[r2SCAN+rVV10] Pb2S6SbTl3 (C2/m): nearest-neighbour bond length d(Sb–S) = 2.53 angstrom, nearest-neighbour bond length d(Pb–S) = 2.92 angstrom, nearest-neighbour bond length d(Tl–S) = 3.04 angstrom
[r2SCAN+rVV10] rubidium lead hafnium telluride (Rb2PbHfTe4) (P2/m): cell volume per atom = 36.3 A^3/atom
[r²SCAN] ScMgZrZn (F-43m): color coordinate L* = 76, a* = 3, CIELAB yellow-blue coordinate b* = -4, C* (CIELAB color) = 6
[r²SCAN] Nb-Rh-Ir compound Nb4Rh3Ir (Pmmm): unscreened plasma energy of the conduction electrons = 7.08 eV, unscreened plasma energy (minimum over polarisation directions) = 6.38 eV, lowest volume plasmon energy Ep = 10.10 eV, solar absorptance at zero transmittance = 34 %, T_lum (film thickness 10 nm) = 12 %, bandwidth of hyperbolic dispersion = 0.00 eV